We ran r2SCAN on an interstitial H atom near the interface of Al2SiO5 with GaN(0001) (3.9 Å into the GaN from interface 1, the Ga face, (0001), of GaN against Al2SiO5, bonded to 1 N at charge +1, bonded to 3 Ga at charge -1, Fermi level at the VBM of GaN, against H2 molecules) (remark: one site in one model; not checked against measurements) and found that its E_f (q = +1) is -0.18 eV. We ran HSE06 on V_O defect in amorphous Ga-Sn oxide, Ga/Sn = 1/1 (O site with 2 Ga + 1 Sn neighbours, averaged over 3 sites, EF = CBM, ½O2 reference) (remark: a learned potential made the glass; not checked against measurements; some of its traps are shallow in r2SCAN, and may ionise in a larger cell; at some sites another trap is over 1 eV lower) and found that its E_f (q = 0) is 3.52 eV. When an Al-vacancy defect near the interface of pseudomorphically strained Al0.5Ga0.5N on GaN(0001) (4.1 Å into the Al0.5Ga0.5N from interface 1, the Ga face, (0001), of GaN against Al0.5Ga0.5N, at a site bonded to 4 N, Fermi level at the VBM of GaN, against fcc Al) is calculated with HSE06 (remark: one site in one model; a broken-symmetry spin state; a hybrid's energy for a metal is a doubtful reference; not checked against measurements), the E_f (q = +1) is 8.96 eV. When CHCHCHCHCHCO on Rh(100) is calculated with optB88-vdW//rev-vdW-DF2 (remark: the same calculation in rev-vdW-DF2 missed its lab check), the E_form (ref. CH4(g), H2O(g), H2(g)) is 4.85 eV.